(110) tetragonal ZnScY₂ surface (space group P4mm), slab thickness = 4.8 Å by HSE06 hybrid DFT → N(E) within ~0.2 eV of EF 0.707 states/eV per atom